Formula & Case & Method & Remark & Result \\
\hline
borosilicate glass with four B to 15 Si (modelled as Si30B8O72) & one N2 molecule & transition-state theory on r2SCAN+rVV10 & not checked against measurements; the glass is a bond-switching model; may hold only below about 10^5 Pa; uncertain by an order of magnitude or more; a real film may be far more permeable & lg P at 25 °C (permeability P in mol/(m·s·Pa), dilute permeant, median over 5 cells) -27.3 \\
low-density non-crystalline SiO$_{2}$ & one NO molecule, at one cell's bottleneck, centred 3.44 Å from the nearest atom of the undisturbed glass, closest contact O to O 3.07 Å & transition-state theory on r2SCAN+rVV10 & not checked against measurements; the glass is a bond-switching model; the search can miss sites where the gas takes an electron or reacts; what the saddle joins is unconfirmed; the top is approximate, as no saddle converged; uncertain by an order of magnitude or more; a real film may be far more permeable & log_10 of the 25 °C dilute-gas permeability through that cell, expressed in mol s⁻¹ m⁻¹ Pa⁻¹ -10.7; log_10 of the 200 °C dilute-gas permeability through that cell, expressed in mol s⁻¹ m⁻¹ Pa⁻¹ -11.6; log_10 of the 400 °C dilute-gas permeability through that cell, expressed in mol s⁻¹ m⁻¹ Pa⁻¹ -12.0; log_10 of the 900 °C dilute-gas permeability through that cell, expressed in mol s⁻¹ m⁻¹ Pa⁻¹ -12.2 \\
glassy SnO$_{2}$ & one triplet O2 molecule, at one cell's bottleneck, centred 1.37 Å from the nearest atom of the undisturbed glass, closest contact O to Sn 2.18 Å & transition-state theory on r2SCAN+rVV10 & not checked against measurements; a learned potential made the glass; bonds of the glass change; the search can miss sites where the gas takes an electron or reacts; what the saddle joins is unconfirmed; the barrier is only a lower bound for its path; the gas is partly an ion, which semilocal DFT favours; some of the gas's spin passes to the glass; a lower path may be missing; uncertain by an order of magnitude or more; a real film may be far more permeable & log_10 of the 25 °C dilute-gas permeability through that cell, expressed in mol s⁻¹ m⁻¹ Pa⁻¹ -93.2; log_10 of the 200 °C dilute-gas permeability through that cell, expressed in mol s⁻¹ m⁻¹ Pa⁻¹ -64.7; log_10 of the 400 °C dilute-gas permeability through that cell, expressed in mol s⁻¹ m⁻¹ Pa⁻¹ -50.2 \\
glassy TiSi$_{2}$O$_{6}$ & one CO2 molecule & transition-state theory on rev-vdW-DF2 on r2SCAN+rVV10 geometries & not checked against measurements; a learned potential made the glass; for the intact gas, which may also react with the glass; uncertain by an order of magnitude or more; a real film may be far more permeable; in some cells counted from a lower form of the glass & lg P at 200 °C (permeability P in mol/(m·s·Pa), dilute permeant, median over 5 cells) -28.5; lg P at 400 °C (permeability P in mol/(m·s·Pa), dilute permeant, median over 5 cells) -24.8; lg P at 900 °C (permeability P in mol/(m·s·Pa), dilute permeant, median over 5 cells) -20.9 \\
amorphous SiOₓ with x = 1.75 (modelled as Si40O70) & one N2 molecule & transition-state theory on r2SCAN on r2SCAN+rVV10 geometries & not checked against measurements; the glass is a bond-switching model; uncertain by an order of magnitude or more; a real film may be far more permeable & lg P at 25 °C (permeability P in mol/(m·s·Pa), dilute permeant, median over 5 cells) -37.4; lg P at 200 °C (permeability P in mol/(m·s·Pa), dilute permeant, median over 5 cells) -29.2; lg P at 400 °C (permeability P in mol/(m·s·Pa), dilute permeant, median over 5 cells) -25.0; lg P at 900 °C (permeability P in mol/(m·s·Pa), dilute permeant, median over 5 cells) -20.6 \\
amorphous GeS2 & one CH4 molecule, at one cell's bottleneck, centred 2.02 Å from the nearest atom of the undisturbed glass, closest contact H to S 2.69 Å & transition-state theory on r2SCAN+rVV10 & not checked against measurements; a learned potential made the glass; the top is approximate, as no saddle converged; uncertain by an order of magnitude or more; a real film may be far more permeable & log_10 of the 25 °C dilute-gas permeability through that cell, expressed in mol s⁻¹ m⁻¹ Pa⁻¹ -25.5; log_10 of the 200 °C dilute-gas permeability through that cell, expressed in mol s⁻¹ m⁻¹ Pa⁻¹ -21.3; log_10 of the 400 °C dilute-gas permeability through that cell, expressed in mol s⁻¹ m⁻¹ Pa⁻¹ -19.1 \\
organosilicate glass (SiCOH) with 25% of its bridges as Si-CH$_{2}$-Si (Si$_{32}$C$_{16}$O$_{48}$H$_{32}$ model) & one NH3 molecule, at one cell's bottleneck, in a ring of 10 Si, 3 C and 7 O atoms, centred 2.07 Å from the nearest atom of the undisturbed glass, closest contact H to O 1.94 Å & transition-state theory on r2SCAN+rVV10 & not checked against measurements; the glass is a bond-switching model; uncertain by an order of magnitude or more; a real film may be far more permeable & log_10 of the 200 °C dilute-gas permeability through that cell, expressed in mol s⁻¹ m⁻¹ Pa⁻¹ -18.7; log_10 of the 400 °C dilute-gas permeability through that cell, expressed in mol s⁻¹ m⁻¹ Pa⁻¹ -17.4 \\
glassy HfAl$_{2}$O$_{5}$ & one Kr atom & transition-state theory on r2SCAN+rVV10 & not checked against measurements; a learned potential made the glass; uncertain by an order of magnitude or more; a real film may be far more permeable; in some cells one of the path's saddles is unconfirmed, so the barrier may be too low, or a lower path may be missing & lg P at 25 °C (permeability P in mol/(m·s·Pa), dilute permeant, median over 5 cells) -126.6; lg P at 200 °C (permeability P in mol/(m·s·Pa), dilute permeant, median over 5 cells) -85.2; lg P at 400 °C (permeability P in mol/(m·s·Pa), dilute permeant, median over 5 cells) -64.2 \\
amorphous MgAl2O4 & one Ne atom & transition-state theory on PBE0-D3(BJ) on r2SCAN+rVV10 geometries & not checked against measurements; a learned potential made the glass; uncertain by an order of magnitude or more; a real film may be far more permeable & lg P at 25 °C (permeability P in mol/(m·s·Pa), dilute permeant, median over 5 cells) -57.9; lg P at 200 °C (permeability P in mol/(m·s·Pa), dilute permeant, median over 5 cells) -41.7; lg P at 400 °C (permeability P in mol/(m·s·Pa), dilute permeant, median over 5 cells) -33.6 \\
glassy MgSiO$_{3}$ & one N2 molecule & transition-state theory on r2SCAN on r2SCAN+rVV10 geometries & not checked against measurements; a learned potential made the glass; uncertain by an order of magnitude or more; a real film may be far more permeable; in some cells a lower path may be missing, or the top is approximate, as no saddle converged, or counted from a lower form of the glass, or one of the path's saddles is unconfirmed, so the barrier may be too low & lg P at 25 °C (permeability P in mol/(m·s·Pa), dilute permeant, median over 5 cells) -72.7; lg P at 200 °C (permeability P in mol/(m·s·Pa), dilute permeant, median over 5 cells) -51.7; lg P at 400 °C (permeability P in mol/(m·s·Pa), dilute permeant, median over 5 cells) -41.0; lg P at 900 °C (permeability P in mol/(m·s·Pa), dilute permeant, median over 5 cells) -30.1 \\
Si$_{52}$N$_{56}$H$_{16}$ supercell representing Si-rich amorphous SiN:H with 13 at% H & one N2 molecule, at one cell's bottleneck, centred 1.81 Å from the nearest atom of the undisturbed glass, closest contact N to N 2.21 Å & transition-state theory on r2SCAN+rVV10 & not checked against measurements; the glass is a bond-switching model; for the intact gas, which may also react with the glass; the gas reacts beyond the saddle; the gas is partly an ion, which semilocal DFT favours; uncertain by an order of magnitude or more; a real film may be far more permeable & log_10 of the 25 °C dilute-gas permeability through that cell, expressed in mol s⁻¹ m⁻¹ Pa⁻¹ -88.9; log_10 of the 200 °C dilute-gas permeability through that cell, expressed in mol s⁻¹ m⁻¹ Pa⁻¹ -61.8; log_10 of the 400 °C dilute-gas permeability through that cell, expressed in mol s⁻¹ m⁻¹ Pa⁻¹ -48.1 \\
glassy LaAlO$_{3}$ & one H2O molecule, at one cell's bottleneck, centred 1.14 Å from the nearest atom of the undisturbed glass, closest contact H to O 1.40 Å & transition-state theory on r2SCAN+rVV10 & not checked against measurements; a learned potential made the glass; bonds of the glass change; for the intact gas, which may also react with the glass; the gas reacts beyond the saddle; one of the path's saddles is unconfirmed, so the barrier may be too low; a lower path may be missing; uncertain by an order of magnitude or more; a real film may be far more permeable & log_10 of the 200 °C dilute-gas permeability through that cell, expressed in mol s⁻¹ m⁻¹ Pa⁻¹ -33.2; log_10 of the 400 °C dilute-gas permeability through that cell, expressed in mol s⁻¹ m⁻¹ Pa⁻¹ -28.3 \\
SiOₓ glass (x = 1.5, simulated as Si$_{44}$O$_{66}$) & one N2 molecule & transition-state theory on PBE0-D3(BJ) on r2SCAN+rVV10 geometries & not checked against measurements; the glass is a bond-switching model; uncertain by an order of magnitude or more; a real film may be far more permeable; in some cells the top is approximate, as no saddle converged & lg P at 25 °C (permeability P in mol/(m·s·Pa), dilute permeant, median over 5 cells) -34.0; lg P at 200 °C (permeability P in mol/(m·s·Pa), dilute permeant, median over 5 cells) -27.2; lg P at 400 °C (permeability P in mol/(m·s·Pa), dilute permeant, median over 5 cells) -23.6; lg P at 900 °C (permeability P in mol/(m·s·Pa), dilute permeant, median over 5 cells) -19.9 \\
glassy GeSe$_{2}$ & one N2 molecule, at one cell's bottleneck, centred 2.51 Å from the nearest atom of the undisturbed glass, closest contact N to Se 2.97 Å & transition-state theory on r2SCAN+rVV10 & not checked against measurements; a learned potential made the glass; uncertain by an order of magnitude or more; a real film may be far more permeable & log_10 of the 25 °C dilute-gas permeability through that cell, expressed in mol s⁻¹ m⁻¹ Pa⁻¹ -26.0; log_10 of the 200 °C dilute-gas permeability through that cell, expressed in mol s⁻¹ m⁻¹ Pa⁻¹ -21.8; log_10 of the 400 °C dilute-gas permeability through that cell, expressed in mol s⁻¹ m⁻¹ Pa⁻¹ -19.6 \\
a-SiO$_{2}$ with OH:Si = 1:6 (Si$_{36}$O$_{75}$H$_{6}$ cell) & one NH3 molecule, at one cell's bottleneck, centred 2.04 Å from the nearest atom of the undisturbed glass, closest contact H to O 2.18 Å & transition-state theory on r2SCAN+rVV10 & not checked against measurements; the glass is a bond-switching model; one of the path's saddles is unconfirmed, so the barrier may be too low; a lower path may be missing; uncertain by an order of magnitude or more; a real film may be far more permeable & log_10 of the 200 °C dilute-gas permeability through that cell, expressed in mol s⁻¹ m⁻¹ Pa⁻¹ -14.1; log_10 of the 400 °C dilute-gas permeability through that cell, expressed in mol s⁻¹ m⁻¹ Pa⁻¹ -14.1 \\
glassy Zr$_{2}$Al$_{2}$O$_{7}$ & one Ar atom, at one cell's bottleneck, in a ring of 1 Al, 4 Zr and 5 O atoms, centred 1.73 Å from the nearest atom of the undisturbed glass, closest contact Ar to O 2.38 Å & transition-state theory on r2SCAN+rVV10 & not checked against measurements; a learned potential made the glass; bonds of the glass change; a lower path may be missing; uncertain by an order of magnitude or more; a real film may be far more permeable & log_10 of the 25 °C dilute-gas permeability through that cell, expressed in mol s⁻¹ m⁻¹ Pa⁻¹ -103.3; log_10 of the 200 °C dilute-gas permeability through that cell, expressed in mol s⁻¹ m⁻¹ Pa⁻¹ -70.4; log_10 of the 400 °C dilute-gas permeability through that cell, expressed in mol s⁻¹ m⁻¹ Pa⁻¹ -53.8 \\
glassy Na$_{2}$Si$_{2}$O$_{5}$ & one N2 molecule, at one cell's bottleneck, in a ring of 3 Na, 3 Si and 6 O atoms, centred 1.04 Å from the nearest atom of the undisturbed glass, closest contact N to Na 2.43 Å & transition-state theory on r2SCAN+rVV10 & not checked against measurements; a learned potential made the glass; bonds of the glass change; a lower path may be missing; uncertain by an order of magnitude or more; a real film may be far more permeable & log_10 of the 25 °C dilute-gas permeability through that cell, expressed in mol s⁻¹ m⁻¹ Pa⁻¹ -39.8; log_10 of the 200 °C dilute-gas permeability through that cell, expressed in mol s⁻¹ m⁻¹ Pa⁻¹ -30.8; log_10 of the 400 °C dilute-gas permeability through that cell, expressed in mol s⁻¹ m⁻¹ Pa⁻¹ -26.1 \\
amorphous GeSe & one Ar atom & transition-state theory on r2SCAN+rVV10 & not checked against measurements; a learned potential made the glass; uncertain by an order of magnitude or more; a real film may be far more permeable; in some cells the top is approximate, as no saddle converged, or what the saddle joins is unconfirmed, or the barrier is only a lower bound for its path, or a lower path may be missing & lg P at 25 °C (permeability P in mol/(m·s·Pa), dilute permeant, median over 5 cells) -40.1; lg P at 200 °C (permeability P in mol/(m·s·Pa), dilute permeant, median over 5 cells) -30.4; lg P at 400 °C (permeability P in mol/(m·s·Pa), dilute permeant, median over 5 cells) -25.5 \\
amorphous As2Se3 & one triplet O2 molecule, at one cell's bottleneck, centred 1.79 Å from the nearest atom of the undisturbed glass, closest contact O to Se 2.81 Å & transition-state theory on r2SCAN+rVV10 & not checked against measurements; a learned potential made the glass; the search can miss sites where the gas takes an electron or reacts; a lower path may be missing; the top is approximate, as no saddle converged; uncertain by an order of magnitude or more; a real film may be far more permeable & log_10 of the 25 °C dilute-gas permeability through that cell, expressed in mol s⁻¹ m⁻¹ Pa⁻¹ -27.4; log_10 of the 200 °C dilute-gas permeability through that cell, expressed in mol s⁻¹ m⁻¹ Pa⁻¹ -22.8; log_10 of the 400 °C dilute-gas permeability through that cell, expressed in mol s⁻¹ m⁻¹ Pa⁻¹ -20.4 \\
glassy WO$_{3}$ & one He atom & transition-state theory on PBE0-D3(BJ) on r2SCAN+rVV10 geometries & not checked against measurements; a learned potential made the glass; its cells are open ones, with large voids; may be far too high, as there is hardly a barrier; uncertain by an order of magnitude or more; a real film may be far more permeable; in some cells the top is approximate, as no saddle converged, or the barrier is only a lower bound for its path, or a lower path may be missing & lg P at 25 °C (permeability P in mol/(m·s·Pa), dilute permeant, median over 3 cells) -11.7; lg P at 200 °C (permeability P in mol/(m·s·Pa), dilute permeant, median over 3 cells) -11.8; lg P at 400 °C (permeability P in mol/(m·s·Pa), dilute permeant, median over 3 cells) -11.7 \\